Calculated properties

α-quartz silica, Al at the Si position paired with interstitial Na, charge +1, spin 1/2, about C1 symmetry, nucleus: Al with 4 O at 1.68 to 1.81 Å, part of the defect, 1.81 Å from the atom with the most spin by r2SCAN on HSE06 geometries (remark: HSE06, which gave the structure, may spread the hole too far; the isotropic part lacks core polarization) -> a_iso(²⁷Al) -25.8 MHz, axial part b of the aluminum-27 hyperfine interaction (A∥ = A_iso + 2b) 0.39 MHz
amorphous Ga2O3, O atom (bonded to 4 Ga at 1.85 to 2.16 Å), defect-free, quenched sample 6 by HSE06 on r2SCAN geometries (remark: such values missed their lab check; a learned potential made the glass) -> ¹⁷O quadrupolar coupling constant C_Q 2.11 MHz